Computed values

| compound | space group | case | theory | result |
|---|---|---|---|---|
| ScAgSn | P6_3mc | - | r2SCAN meta-GGA | average DOS within approximately ±0.2 eV of the Fermi level 0.201 states/eV per atom |
| CoPtSe4 | - | freestanding sheet | r²SCAN+rVV10 | vacuum work function 5.8 eV |
| Zr5Ag | P4/mmm | neutral antisite Zr on the Ag sublattice (ZrAg), 24-atom cell | r2SCAN meta-GGA | average DOS within approximately ±0.4 eV of the Fermi level 1.194 states/eV per atom |
| La8As5P | I-4 | K substituting for La (9-fold site), 1 in 16 | r2SCAN meta-GGA | lattice constant a 9.204 Å; unit-cell edge length c 9.243 Å; average nearest-neighbor distance at the 9-coordinate dopant site 3.368 Å; atomic volume change ΔΩ/Ω0 0.659 % |
| TiCrIr6 | P4/mmm | neutral Cr monovacancy (VCr), 32-atom cell | r2SCAN meta-GGA | average DOS within approximately ±0.4 eV of the Fermi level 0.838 states/eV per atom; spin polarization near the Fermi level 14.47 %; total spin magnetic moment of the cell 2.705 μ_B; maximum spin magnetic moment on a single atom 2.034 μ_B |
| CsCrVCl6 | P312 | - | HSE06 hybrid DFT | magnetic moment per atom 0.7 Bohr magnetons per atom |
| Sr2Au3CuGa4 | C222 | - | r2SCAN meta-GGA | lattice constant a 6.242 Å; lattice parameter b 6.278 Å; unit-cell edge length c 10.61 Å |
| La6SnP2Se3 | P-1 | - | rMS-RPBEl | average DOS within approximately ±0.4 eV of the Fermi level 0.369 states/eV per atom |